Calculated properties

HSE06 run on CsPbBO3 (P213) finished: net moment = 0.0 μB per atom
r²SCAN+rVV10 run on Li2 Na2 S4 Ti1 (#121) finished: energy of formation = -1.5 eV per atom
r²SCAN+rVV10 run on AgScS2 (R3m) finished: computed band gap = 1.5 eV
PET-MAD run on In1 S4 Ta2 (#44), temperature: 1200 finished: mean linear thermal expansion from 300 K to 1200 K in dynamics under a universal potential = 18.8 10⁻⁶/K
r2SCAN run on As2 Ba1 Cu2 K1 (#164), wavelength: 633, thickness: 10 finished: least plasma energy over polarisations = 0.10 eV, ratio of the second-greatest to the greatest of the three principal plasma energies = 1, reflectance at 633 nm = 39 %, plasmonic quality −ε1/ε2 at 633 nm = 0.00, lightness L* = 57, redness a* = 17
r²SCAN, of the electrons alone, at long wavelengths run on Al2 O4 Pb1 (#40) finished: refractive index = 1.883, birefringence = 0.014 [expt.: Al2 O4 Pb1 (phase not stated): refractive index 1.85 (at 589 nm, least principal value)]
PBEsol run on Na7(HPO4)2(PO4) (Pmn21) finished: net moment = 0.0 μB per atom
r²SCAN+rVV10 run on In1 Ta1 Te4 Tl2 (#121) finished: lowest optical vibration = 22 cm⁻¹, highest vibration at Γ, with the longitudinal shift = 228 cm⁻¹